Computed values

WGeSiO$_{6}$ [P2], at p = 3 GPa
functional: DFT-LDA
atomic volume: 14 A^3/atom

YNb [Cm], -3% uniaxial strain parallel to [100]
functional: GGA-PBE
lattice parameter a: 9.037 Å
cell length b: 6.126 Å
length of lattice vector c: 6.010 Å
density: 6.163 g/cm^3
average nearest-neighbor distance ⟨d$_{NN}$⟩: 2.880 Å
shortest center-to-vertex distance in the Nb coordination polyhedron: 2.577 Å

HfMoC2 [P4/mmm]
functional: r²SCAN
electronic DOS in a window of about ±0.2 eV centered on the Fermi energy: 0.381 states/eV per atom
average Fermi velocity: 6.992 10⁵ m/s

CuGe$_{2}$SnTe$_{5}$ [P3m1]
functional: DFT-LDA
remark: doubtful: it includes the strain energy of another functional's geometry
formation energy: 0.0 eV/atom

Co$_{2}$InGe [Fm$\bar{3}$m]
functional: PET-OMat-S (machine-learned potential)
C11: 198.5 GPa
C12: 103.8 GPa
C44: -6.32 GPa

B$_{2}$AsSb [R3m]
functional: GLLB-SC
CBM effective mass: 0.30 m0

tetragonal Zn$_{3}$P$_{2}$
functional: HSE06@PBE
calculated minimum direct energy gap: 1.016 eV
experimental value: band gap 1.5 eV (300 K, direct)

WMoO$_{6}$ [P4/nmm]
functional: GGA-PBEsol
formation energy: -2.1 eV/atom

FeCo$_{3}$ [Pmm2], -0.5% (001) biaxial strain
functional: EAM (force field)
strain-induced change in total energy: 0.321 meV per atom
direction-averaged in-plane stress σ$_{ip}$ (positive for tension): -1.216 GPa

cubic LaTiO$_{3}$
functional: DFT-LDA
electronic DOS in a window of about ±0.2 eV centered on the Fermi energy: 0.402 states/eV per atom

GaAlAs$_{2}$ [R3m], -0.8% (0001) biaxial strain
functional: GGA-PBEsol
lattice strain perpendicular to the (0001) planes: 0.408 %

GeHfO$_{4}$ [Cmmm]
functional: GGA-PBE
directionally averaged hole effective mass (harmonic mean): 1.668 m0